First-principles data

compound	symmetry	system	functional	remark	result
V7Ir	I4/mmm	neutral Ir vacancy (Vac_Ir), calculated in a cell of 32 atoms	GAM	-	electronic density of states near the Fermi level (within about 0.4 eV) 1.215 states/eV per atom
L12 Pt3In	Pm-3m	Mo replacing In (Mo_In), 1/8 substitution	PBEsol	-	electronic density of states near the Fermi level (within about 0.4 eV) 0.587 states/eV per atom
(100) Ti3MoC4 surface	I4/mmm	thickness t = 10.7 Å	r²SCAN	-	surface energy per unit area 1.56 J/m²
marcasite-type RuN2	-	Bi replacing Ru (Bi_Ru), 1/8 substitution	r²SCAN	-	lattice parameter along the a axis 4.070 Å; b-axis length 4.934 Å; lattice parameter c 2.838 Å; average distance from the impurity site to the 6 nearest atoms 2.284 Å; ΔV/V (per-atom volumes) 5.786 %
Y3Cu2	Cmmm	-	PBEsol	-	formation enthalpy -0.16 eV/atom
AlB3As4	R3m	Te substituting for As (site 4 of 4), 1 in 16	r2SCAN+D4	-	substitutional energy 2.08 eV
YPd5Al2	Fmmm	Ni substituting for Al, 1 in 8	N12	doubtful: it includes the strain energy of another functional's geometry	substitutional energy 1.92 eV
(100) BaSrMgAs2 surface	Cmc21	thickness t = 9.0 Å	PET-MAD-S 1.6 (machine-learned potential)	-	surface energy per unit area 0.88 J/m²